According to PBEsol, rhombohedral GaPtNiLa (space group R3m) has an elastic constant C33 of 133.0 GPa, an elastic constant C44 of 22.69 GPa, an isotropic Poisson ratio (VRH) of 0.348, an isotropic aggregate VP of 3.788 km s⁻¹, a speed of sound (shear waves, polycrystal) of 1.827 km s⁻¹ and a Debye temperature from elastic wave velocities of 228.5 K.
According to PBEsol, trigonal MoHfN2 (space group P312) has an elastic constant C33 of 744.2 GPa, an elastic constant C44 of 245.4 GPa, an isotropic Poisson ratio (VRH) of 0.247, an isotropic aggregate VP of 6.956 km s⁻¹, a speed of sound (shear waves, polycrystal) of 4.033 km s⁻¹ and a Debye temperature from elastic wave velocities of 604.9 K.
According to HSE06, hR24-WB3 has an elastic constant C33 of 498.4 GPa, an elastic constant C44 of 290.7 GPa, an isotropic Poisson ratio (VRH) of 0.168, an isotropic aggregate VP of 8.166 km s⁻¹, a speed of sound (shear waves, polycrystal) of 5.159 km s⁻¹ and a Debye temperature from elastic wave velocities of 810.4 K.
At the optB88-vdW level, rhombohedral LaKTe2 (space group R-3m) shows an elastic constant C33 of 37.69 GPa, an elastic constant C44 of 19.47 GPa, an isotropic Poisson ratio (VRH) of 0.241, an isotropic aggregate VP of 3.273 km s⁻¹, a speed of sound (shear waves, polycrystal) of 1.912 km s⁻¹ and a Debye temperature from elastic wave velocities of 186.2 K.